DFT results

crystal  system  functional  remark  result
tetragonal PbTiO₃(210) on an OsAl₂(110) substrate  -  r2SCAN+rVV10 with HSE06 band edges  -  valence band offset Ev(PbTiO₃) − Ev(OsAl₂) -2.00 eV; conduction band offset Ec(PbTiO₃) − Ec(OsAl₂) -0.17 eV
Zr₃Cu₄Si₂/4H-SiC(000-1)  -  r2SCAN with HSE06 band edges  this method failed its lab check  Schottky barrier Φn 0.78 eV; Schottky barrier Φp 2.35 eV
H as an interstitial at the interface of NiGe(212) on Ge(001)  1.55×10¹⁴ per cm²  HSE06  the contact is strongly strained; an idealized interface; the same calculation in r2SCAN failed its lab check  E(impurity at interface) − E(impurity in bulk Ge) -1.59 eV; segregation energy from bulk NiGe -0.58 eV; partition energy ΔE_part (NiGe − Ge) -1.01 eV
AgGaTe₂(101) on a CdSnAs₂(101) substrate, lattice match 2  -  HSE06  this method missed its lab check  valence band offset Ev(AgGaTe₂) − Ev(CdSnAs₂) -0.34 eV; conduction band offset Ec(AgGaTe₂) − Ec(CdSnAs₂) 0.54 eV